First-principles data

Calculations on a Rhᵢ center in beta-Si₃N₄ (P6₃/m) (charge -2, spin 1/2, about C3h symmetry, nucleus: Si with 4 N at 1.72 to 1.74 Å, 6.05 Å from the atom with the most spin, mean of 6 alike) with PBEsol on HSE06 geometries (remark: this charge is never the stable one; the isotropic part lacks core polarization) yield an isotropic ²⁹Si hyperfine coupling a of -4.05 MHz and an axial ²⁹Si hyperfine coupling b (A∥ = a + 2b) of -0.05 MHz.

With ωB97M-V//r2SCAN+rVV10, we obtain for the etch reaction CuBr(s) + NH3(g) → CuBr(NH3)(g) of bulk CuBr (F-43m) (remark: only r2SCAN+rVV10 has a lab check's verdict) an overall reaction energy per atom removed of 0.58 eV.

With rev-vdW-DF2//r2SCAN+rVV10, we obtain for the reaction Ru(EtCp)2 → Ru(EtCp)* + EtCp* (dissociative adsorption) on bare Ru(0001) (1.01 nm² cell) (remark: r2SCAN+rVV10 missed its lab check on barriers; a higher saddle may lie on the way; crowded by its periodic images; the saddle covers only a later part of the step) an activation barrier (from an intermediate) of 0.41 eV, a transition-state energy (relative to the separated reactants) of -1.70 eV and an overall barrier (largest rise from any state to a later one) of 0.41 eV.

Calculations on a bilayer of α-In2Se3-type Al2Se3 (fourfold side down) in AbBcA CaAbC stacking (stacking notation starts at the bottom, capitals mark anions) with r2SCAN+rVV10 (remark: not checked against measurements; rough, as the gap is nearly or fully closed) yield an energy relative to AbBcA BcCaB stacking of 2.90 meV per unit cell, an electrostatic potential step (vacuum above minus below) of -3821.5 mV and an electron transfer from the lower layer to the upper of -1.75 ×10¹² cm⁻².

With rev-vdW-DF2//r2SCAN+rVV10, we obtain for the reaction Al* + F* + CH3SH(g) → Al(SCH3)* + HF(g) at a top Al atom (originally bonded to 3 O and 3 F) on fluorinated α-Al2O3(0001), with 15.3 F per nm² (1.37 nm² cell) (remark: not checked against measurements) a reaction energy of the ligand's uptake of 1.57 eV.

Calculations on a Zn_Si center in Ni₃Si (Pm-3m) (chemical potentials bounded by the elemental phases or spontaneous vacancy formation, competing compounds not considered) with r²SCAN (remark: not checked against measurements) yield a solution energy (Ni-rich, Zn from bulk Zn) of -0.47 eV and a solution energy (Si-rich, Zn from bulk Zn) of 1.27 eV.

Calculations on the etch step I(g) → I (on its neighbour Ge), with the surface's Ge-Ge (the named bond) parted, and Ge-H formed (the first reaction of I• near the Ge-Ge dimer bond of (*Ge)2(*GeH)GeI) on Ge(100)-(2×1):H with one H on each dimer atom (simulation cell with a 1.28 nm² cross-section parallel to the surface) with rev-vdW-DF2//r2SCAN+rVV10 (remark: r2SCAN+rVV10 missed its lab check on barriers; a barrierless path may exist; another bond may react more easily; its electronic state is in doubt; semilocal DFT tends to lower or remove radicals' barriers) yield a reverse barrier of 0.39 eV.

With rev-vdW-DF2//r2SCAN+rVV10, we obtain for the etch reaction CaF2(s) + 2 HBr(g) → CaBr2(g) + 2 HF(g) of periodic bulk crystal of CaF₂ (Fm-3m) (remark: only r2SCAN+rVV10 has a lab check's verdict) an overall reaction energy per atom removed of 3.71 eV.

Calculations on the removal of one surface atom as SiH3(g) on initially unpassivated 4H-SiC(11-20) with 22.4 nm⁻² adsorbed H (simulation cell with a 1.07 nm² cross-section parallel to the surface) with rev-vdW-DF2//r2SCAN+rVV10 (remark: not checked against measurements; a rebuilt layer, which a real surface needn't reach; an upper bound) yield a removal energy (at the easiest site found, with any ligands taken from the surface) of 3.49 eV.

Calculations on O interstitial in amorphous In-Ga-O (In:Ga = 1:5) (charge state -1, bonded neighbors of O: Ga (2.00 Å), Ga (2.01 Å), In (2.11 Å)) with r²SCAN (remark: a learned potential made the glass) yield a Bader charge of that O of -1.02 e.

Calculations on the reaction HN(CH3)2* → N(CH3)2* + H* on Al-terminated γ-TiAl(110) precovered with 8.8 C per nm² (1.37 nm² cell) with optB88-vdW//rev-vdW-DF2 (remark: the same calculation in rev-vdW-DF2 missed its lab check on clean surfaces' barriers; the layer has a lower arrangement that the search missed; the surface itself rearranges; counts from the reactant's rearranged layer; may include a further rebuilding of the surface; the layer is metastable; any barrier to entering the layer is left out) yield an energy of the transition state relative to the gas-phase reactant of -1.32 eV.

Calculations on an N dangling bond (backed by two Si) with added H near the interface of Si₃N₄ on the polar faces of Al₀.₂₅Ga₀.₇₅N (N-face (000-1) Al₀.₂₅Ga₀.₇₅N/a-Si₃N₄ interface 2, 2.6 Å into the Si₃N₄) with HSE (remark: one site in one model; a lower structure may be missing; the defect moves or rebonds away from this site; not checked against measurements) yield a binding energy (positive if bound) relative to interstitial H 5.7 Å into the amorphous Si3N4 (Fermi level at the CBM of Al0.25Ga0.75N) of -0.34 eV.

Calculations on interfacial Mo in the Rh(111)/Ta-TaN(0001) coincidence interface (Ta-terminated TaN, WC structure type) (A = 1.00 nm² per solute, coincidence lattice of 16:13 surface meshes, azimuthal rotation 13.9°, TaN strained by 1.5% and 1.5%) with r²SCAN (remark: not checked against measurements; an idealized interface, with no sites tried inside the TaN) yield a segregation energy from a substitutional site in bulk Rh (negative if bound) (most stable site) of 0.19 eV.

With RPBE//rev-vdW-DF2, we obtain for AlClI₃* → AlClI₂* + I*, Al/Cu-terminated η2-CuAl(001), axes b < c < a (remark: the top lies below the separated reactants or products) an activation barrier from the adsorbed reactant of -0.01 eV.

With RPBE, we obtain for Rh₂Si (Pnma) (Co₂Si structure with b < a < c, under uniaxial tensile stress in the [100] direction) (remark: not checked against measurements) an engineering tensile strain at the peak stress of 20 %.

Calculations on a Si atom (bonded to 4 O at 1.62 to 1.65 Å; 2.8 Å from the defect's centre; 1.1 Å into the amorphous SiO2 from the interface) at an O vacancy with added H (charge +1; 1.0 Å into the amorphous InGaZnO4 from the interface) in a stack of a-SiO₂/a-InGaZnO₄ stack (model 2) with PBEsol ΔSCF on HSE06 geometries (remark: atoms' shifts narrowly missed their lab check; one small model of the interface; includes a wider rearrangement of the stack; the frozen core made Si's shifts 12% too large in test molecules) yield a core-level Si 2p binding-energy shift (relative to the mean line inside the amorphous SiO2 without the defect) of 0.51 eV, an initial-state part of the Si 2p shift (relative to the mean line inside the amorphous SiO2 without the defect) of 0.83 eV and a final-state (screening) part of the Si 2p shift (relative to the mean line inside the amorphous SiO2 without the defect) of -0.32 eV.